Simulation summary

[MACE-MPA-0 (machine-learned potential)] Ag6GeSO8 in No. 141, [100], [001] shear strain component = +4.5%: strain energy = 2.233 meV atom⁻¹, shear component of the stress tensor = 1.072 GPa
[rVV10] CHN5O3 in No. 9, uniaxial strain ε = -0.8% along [001]: strain energy = 0.034 meV atom⁻¹, uniaxial stress (tension positive) = -0.116 GPa